At the PET-OMat-S (machine-learned potential) level, H_{C} (next to 5 Ti and 1 Zr) in ZrTiCN [P4mm] (1 out of 8) shows a ΔE_sub of 0.49 eV.

At the MS-PBEl level, Bi substituting for Mg (11-fold site) in Mg9Si5 [P63/m] (1 in 18) (remark: doubtful: it includes the strain energy of another functional's geometry) shows a ΔE_sub of 1.37 eV.

According to PET-MAD-S 1.6 (machine-learned potential), Al_{Mg} in ordered Mg0.25Cd0.25Zn0.5O [P-42m] (1 out of 4) has a ΔE_sub of -1.24 eV.

At the SOGGA level, Ga substituting for Zn in Ir3Zn [I4/mmm] (1 in 8) (remark: doubtful: it includes the strain energy of another functional's geometry) shows a ΔE_sub of -0.51 eV.

According to r2SCAN+rVV10, P substituting for Cu in delafossite LaCuO2 [R-3m] (1 in 8) has a ΔE_sub of -0.54 eV.

According to SevenNet-0 (machine-learned potential), Al_{Ge} (site 1 of 6) in SnGe11 [P-4m2] (1 out of 44) has a ΔE_sub of -0.01 eV.

According to r2SCAN, In_{Ir} in IrMo3 [Pm-3n] (1 out of 8) has a ΔE_sub of 1.15 eV.

At the HSE06 level, C_{B} (site 1 of 3) in Mo2VNbB4 [Amm2] (1 out of 12) shows a ΔE_sub of 2.13 eV.

At the PET-OMat-S (machine-learned potential) level, Cu_{Sn} in ordered Sn0.25Ge0.75Se0.25Te0.75 [Pm] (1 out of 4) shows a ΔE_sub of 0.57 eV.

At the r2SCAN+rVV10 level, Pd_{Ir} in GaIrFeTi [F-43m] (1 out of 8) (remark: doubtful: it includes the strain energy of another functional's geometry) shows a ΔE_sub of 0.95 eV.

At the PET-OMat-S (machine-learned potential) level, Bi substituting for Sb in Hf3Zr3AuSb2 [P31m] (1 in 6) shows a ΔE_sub of 1.03 eV.

At the r2SCAN level, Re substituting for W (site 3 of 3) in W5Al2C3 [R-3m] (1 in 20) (remark: doubtful: the cells may differ in a second way, such as a distortion that only some of them made, so their differences needn't come from the stated change) shows a ΔE_sub of -0.08 eV.

According to HSE06, As_{O} (site 1 of 3) in α-lanthanum metaborate (1 out of 36) has a ΔE_sub of 7.74 eV.

According to SCAN, P substituting for O in cubic antiperovskite Ca3GeO [Pm-3m] (1 in 8) (remark: doubtful: it includes the strain energy of another functional's geometry) has a ΔE_sub of 6.46 eV.

According to HSE06, Al_{In} in InB4P5 [Imm2] (1 out of 5) has a ΔE_sub of -1.67 eV.

At the rVV10 level, Cl_{Te} (site 3 of 3) in GeBi4STe6 [P-3m1] (1 out of 18) shows a ΔE_sub of -0.69 eV.

At the rev-vdW-DF2 level, Sn_{Nb} (site 2 of 2) in niobium(IV) selenide [P63/mmc] (1 out of 12) shows a ΔE_sub of 3.40 eV.

At the WC level, Ga_{Au} (next to 6 Au, 6 La and 2 Sr) in Au6La5Sr [C2/m] (1 out of 18) (remark: doubtful: it includes the strain energy of another functional's geometry) shows a ΔE_sub of 0.31 eV.

At the PBEsol level, P substituting for N in NiCN2 [Cmcm] (1 in 16) shows a ΔE_sub of 1.33 eV.

According to r2SCAN, Al_{Sc} (site 2 of 3) in Sc5SeS5 [P-1] (1 out of 15) has a ΔE_sub of 3.52 eV.

According to SG4, Zn substituting for In in Pd4In3Al [R3] (1 in 12) (remark: doubtful: it includes the strain energy of another functional's geometry) has a ΔE_sub of 0.35 eV.

At the BEEF-vdW level, Al_{Cd} in cubic perovskite caesium cadmium fluoride (1 out of 7) (remark: doubtful: it includes the strain energy of another functional's geometry) shows a ΔE_sub of -3.02 eV.

According to r2SCAN, Co_{Pd} in InAuPd2Sc4 [R-3m] (1 out of 8) has a ΔE_sub of 1.21 eV.

At the HSE06 level, Ta_{Nb} in NbSi4C5 [P3m1] (1 out of 7) (remark: doubtful: the cells may differ in a second way, such as a distortion that only some of them made, so their differences needn't come from the stated change) shows a ΔE_sub of -0.30 eV.